We ran GGA-PBEsol on CoB (cobalt boride) (space group P6₃/mmc) (on the lattice of PtB) and found that its lowest optical phonon at the zone centre (negative if imaginary) is 95.12 cm⁻¹.
When ordered Ga₀.₂₅Al₀.₇₅N (space group P4̄3m) is calculated with GGA-PBEsol, the lowest optical phonon at the zone centre (negative if imaginary) is 242.7 cm⁻¹, the mean lattice thermal conductivity at 300 K is 117.4 W/(m K) and the mean lattice thermal conductivity at 300 K with a single isotope of each element is 123.3 W/(m K).
When Bi2Sb4O8Te (space group P-1) is calculated with HSE, the lowest optical phonon at the zone centre (negative if imaginary) is 21.04 cm⁻¹.
When ordered NbAs₀.₁₂₅P₀.₈₇₅ (space group Cmm2) (+0.8% biaxial strain in the (010) plane) is calculated with r²SCAN, the lowest optical phonon at the zone centre (negative if imaginary) is 90.13 cm⁻¹.
When TlAlPAs (space group Cc) is calculated with GGA-PBEsol, the lowest optical phonon at the zone centre (negative if imaginary) is 45.82 cm⁻¹.
When ZrPbO₄ (zirconium lead oxide) (space group I4₁md) is calculated with r²SCAN, the lowest optical phonon at the zone centre (negative if imaginary) is 52.87 cm⁻¹.
When V₄GaGe (vanadium gallium germanide) (space group P4/mmm) is calculated with LDA, the lowest optical phonon at the zone centre (negative if imaginary) is 138.6 cm⁻¹.
We ran PBEsol+D3(BJ)-ATM+SOC on BaMgOPo (space group P6₃mc) (+3% biaxial strain in the (0001) plane) and found that its lowest optical phonon at the zone centre (negative if imaginary) is 42.41 cm⁻¹.
When NiAs-type IrSn (space group P63/mmc) (at 1.5 GPa) is calculated with r²SCAN, the lowest optical phonon at the zone centre (negative if imaginary) is 104.9 cm⁻¹.
When MoSi (molybdenum silicide) (space group P2₁3) is calculated with GGA-PBEsol, the lowest optical phonon at the zone centre (negative if imaginary) is 132.9 cm⁻¹.
When Fr₂KYI₆ (francium potassium yttrium iodide) (space group Fm3̄m) (on the lattice of Fr2KYBr6) is calculated with GGA-PBEsol, the lowest optical phonon at the zone centre (negative if imaginary) is -33.49 cm⁻¹, the mean electronic relative permittivity is 4.157, the long-wavelength refractive index (mean over directions) is 2.039 and the birefringence (extraordinary less ordinary index) is 0.000.
When spinel CdIn₂O₄ (space group Fd3̄m) (+0.5% uniaxial strain along [001]) is calculated with HSE, the lowest optical phonon at the zone centre (negative if imaginary) is 89.68 cm⁻¹.
We ran PET-OMat-S+D3(BJ) (machine-learned potential) on MgCd3HgSe5 (space group R3m) and found that its lowest optical phonon at the zone centre (negative if imaginary) is 19.53 cm⁻¹, its mean lattice thermal conductivity at 300 K is 1.526 W/(m K), its lattice thermal conductivity across the c axis at 300 K is 1.871 W/(m K), its lattice thermal conductivity along the c axis at 300 K is 0.835 W/(m K) and its mean lattice thermal conductivity at 300 K with a single isotope of each element is 1.552 W/(m K).
We ran Stillinger-Weber (force field) on ordered ZnS₀.₆Te₀.₄ (space group C2) (-3% uniaxial strain along [010]) and found that its lowest optical phonon at the zone centre (negative if imaginary) is 104.6 cm⁻¹.
When rutile RuO₂ (-1.5% biaxial strain in the (110) plane) is calculated with SevenNet-l3i5 (machine-learned potential), the lowest optical phonon at the zone centre (negative if imaginary) is 83.88 cm⁻¹.
We ran LDA on ordered Sr₀.₂₅Ca₀.₇₅S (space group R3̄m) and found that its lowest optical phonon at the zone centre (negative if imaginary) is 93.17 cm⁻¹.